## orthorhombic Cs2AgTaTe4 in Fddd
r2SCAN+rVV10 results
net spin moment: 0.0 μ_B/atom

## tetragonal LiSr3NH4 in I4/mcm
r²SCAN results
G: 22 GPa
Young's modulus (Y): 56 GPa